First-principles data

r2SCAN molecular dynamics gives the recoil ejection of W from the surface of bare W(110) (kick along the outward normal to the W atom, which has 10 W-W bonds to the surface and is outermost, 0.85 nm² cell at 0 K, one trajectory after a recoil of 11.18 eV) a force pulling the W back (at 159.03 fs) of 1.24 eV/Å, a force pulling the W back (at 207.03 fs) of 0.56 eV/Å and a force pulling the W back (at 261.03 fs) of 0.24 eV/Å.